formula  symmetry  system  method  result
m-HfO2  -  Co interstitial, +3 charge state, spin-1, near-Ci geometry  HSE06  summed spin population Σρ(Co) 1.89 electrons; summed spin population Σρ(Hf) 0.00 electrons; summed spin population Σρ(O) 0.10 electrons
GaN (gallium nitride)  -  Ga-site Co, defect charge 0, total spin 2, approximate point group Cs  DD-PBE0 on HSE06 geometries  summed spin population Σρ(Co) 2.97 electrons; summed spin population Σρ(Ga) 0.10 electrons; summed spin population Σρ(N) 0.93 electrons
Si  -  Co interstitial, charge state +1, S = 1, approximately Td symmetry  DD-PBE0 on HSE06 geometries  summed spin population Σρ(Co) 1.59 electrons; summed spin population Σρ(Si) 0.40 electrons
InGaZnO4  P2/m  Co on Ga's site, Ga and Zn ordered in rows, charge 0, spin 2, about Cs symmetry  DD-PBE0 on HSE06 geometries  summed spin population Σρ(Co) 3.17 electrons; summed spin population Σρ(Ga) 0.01 electrons; summed spin population Σρ(In) 0.00 electrons; summed spin population Σρ(O) 0.79 electrons; summed spin population Σρ(Zn) 0.03 electrons
bixbyite In2O3  Ia-3  In-site Co, net charge +1, electron spin 1/2, host In site with 6 bonds to O averaging 2.18 Å, symmetry close to S6  DD-PBE0 on HSE06 geometries  summed spin population Σρ(Co) 1.29 electrons; summed spin population Σρ(In) 0.02 electrons; summed spin population Σρ(O) -0.31 electrons